Within VASP (mBJ), Ga3InSb4 at −1.7% strain is found to have a log10 of the direct electron Auger coefficient Cn of -28.23 cm⁶/s, a log10 of the direct hole Auger coefficient Cp of -26.93 cm⁶/s and a height of the lowest X or L valley of 0.241 eV.